Calculations on an O atom (bonded to 2 In and 1 Ga; 3.19 Å from the defect) at an O vacancy holding two H (charge 0; as two H on metals; the missing O was bonded to 2 In and 2 Ga; nearest metals Ga at 1.8 Å, In at 2.3 Å, Ga at 2.5 Å, In at 2.6 Å and Ga at 3.5 Å) in a-InGaO (In:Ga = 3:1) with LAK on r2SCAN geometries (remark: such values missed their lab check; a learned potential made the glass) yield a ¹⁷O C_Q of 6.00 MHz.